Calculated properties

LaNiPdAs2 (F222) by MS-PBEl (remark: doubtful: it includes the strain energy of another functional's geometry) → energy of mixing from LaNi2As2 and LaPd2As2 in the I4/mmm structure 38.79 meV/atom
trigonal RbBaSbCl₆ (#149) by HSE → calculated band gap 4.45 eV
tetragonal Ca₂HFCl₂ (#115) by HSE → volume 17.2 Å³ per atom
monoclinic Mg₂Si₂PAs₃ (#5) by LDA → mean electron effective mass 0.32 electron masses
In2Ga3P4Sb (R3m), +1.6% biaxial strain in the (0001) plane, other dimensions held by PET-MAD-S 1.6 (machine-learned potential) → energy relative to the unstrained cell 5.811 meV/atom, mean in-plane stress, positive in tension 2.331 GPa
ScMg3AlO6 (R3m) by GW (G0W0@PBEsol) → calculated smallest direct gap 5.552 eV
orthorhombic Ta₃NbPt₄ (#42) by LDA → calculated band gap 0.00 eV
cubic TiTaMo₂ (#216) by r2SCAN+SOC → formation energy -0.06 eV per atom